[RPBE] Co diffusion along the coincidence interface of Cu(111) with N-terminated TiN(111), matched at 4:3 surface cells, rotated by 30°, TiN strained by -2.4% and -2.4% (remark: the same calculation in r2SCAN missed its lab check; an idealized interface): ΔE_sub of Co relative to the most stable Co state there = 0.00 eV, E(Co_Cu + V_Cu pair) − E(most stable Co state there) = 0.17 eV